Simulation summary

Crystal  Space group  System  Method  Remark  Total energy with respect to the P2/m-ordered phase [meV atom⁻¹]
Ni$_2$GaSnAl  Cm  -  DFT-LDA  doubtful: it includes the strain energy of another functional's geometry  -13.73
La4Ge2SSe  Imma  Imma order with 46% unlike pairs  HSE06 hybrid DFT  doubtful: it includes the strain energy of another functional's geometry  -0.096